{"formula": "PtPdGe", "sg": "P6_3mc, #186", "xc": "HISS", "volume [Å³ per atom]": 15.6}
{"formula": "Al4RhLaSi2", "sg": "P4/mmm, #123", "xc": "HSE06", "remark": "doubtful: it includes the strain energy of another functional's geometry", "formation energy [eV per atom]": -0.75}